{"formula": "clean TiN(100)", "case": "Mo(CO)6 adsorbed on a full inhibitor layer of octylphosphonic acid (bound by OctPO3H2 → PC8H18O3* + ½ H2; 5.0 per nm²), A = 1.78 nm² per cell", "xc": "rev-vdW-DF2//r2SCAN+rVV10", "remark": "not checked against measurements; its electronic state is in doubt", "adsorption energy for molecular (undissociated) adsorption, negative if favorable [eV]": -0.32}
{"formula": "clean (110) facet of Mo", "case": "diethylzinc adsorbed on a full inhibitor layer of butanethiol (bound by BuSH → C4H9S* + ½ H2; 5.9 per nm²), A = 1.54 nm² per cell", "xc": "r2SCAN+rVV10", "remark": "not checked against measurements", "adsorption energy for molecular (undissociated) adsorption, negative if favorable [eV]": -0.44}
{"formula": "clean (110) facet of W", "case": "MoF6 adsorbed on a full inhibitor layer of butylphosphonic acid (bound by BuPO3H2 → PC4H10O3* + ½ H2; 5.4 per nm²), A = 1.48 nm² per cell", "xc": "optB88-vdW//r2SCAN+rVV10", "remark": "not checked against measurements; the adsorbed precursor is ionized, so this holds only at about one per cell", "adsorption energy for molecular (undissociated) adsorption, negative if favorable [eV]": -1.97}
{"formula": "amorphous SiO2 with 4.1 OH/nm²", "case": "bis(cyclopentadienyl)dihydridomolybdenum adsorbed on a full inhibitor layer of acetic acid (bound by AcOH + OH* → C2H3O2* + H2O; 3.4 per nm²), less one molecule per cell,, A = 1.45 nm² per cell", "xc": "ωB97M-V//r2SCAN+rVV10", "remark": "not checked against measurements; one patch of a glass that a learned potential made; the slab has a lower form", "adsorption energy for molecular (undissociated) adsorption, negative if favorable [eV]": -0.74}
{"formula": "bare Ru(0001)", "case": "dicobalt hexacarbonyl tert-butylacetylene adsorbed on a full inhibitor layer of butanethiol (bound by BuSH → C4H9S* + ½ H2; 5.7 per nm²), 1.57 nm² cell", "xc": "r2SCAN+rVV10", "remark": "not checked against measurements", "adsorption energy for molecular (undissociated) adsorption, negative if favorable [eV]": -0.67}
{"formula": "amorphous HfO2 with 6.7 OH per nm²", "case": "HfCl4 adsorbed on a full inhibitor layer of pivalic acid (bound by tBuCOOH + OH* → C5H9O2* + H2O; 3.3 per nm²), less one molecule per cell,, 1.19 nm² cell", "xc": "rev-vdW-DF2//r2SCAN+rVV10", "remark": "not checked against measurements; includes a rearrangement of the surface; one patch of a glass that a learned potential made", "adsorption energy for molecular (undissociated) adsorption, negative if favorable [eV]": -1.59}
{"formula": "clean (111) facet of Cu", "case": "H2O adsorbed on a full inhibitor layer of thiophene (bound by thiophene → C4H3S* + ½ H2; 4.7 per nm²), A = 1.48 nm² per cell", "xc": "rev-vdW-DF2//r2SCAN+rVV10", "remark": "r2SCAN+rVV10 missed its lab check on layers' densities and losses; includes a rearrangement of the surface; the reference surface relaxed to a lower form", "adsorption energy for molecular (undissociated) adsorption, negative if favorable [eV]": -0.23}
{"formula": "Si0.5Ge0.5(100)-(2×1) with the dangling bond of each dimer atom saturated by one Cl", "case": "GeCl4 adsorbed, A = 1.22 nm² per cell", "xc": "r2SCAN+rVV10", "remark": "not checked against measurements; one random arrangement of the alloy", "adsorption energy for molecular (undissociated) adsorption, negative if favorable [eV]": -0.30}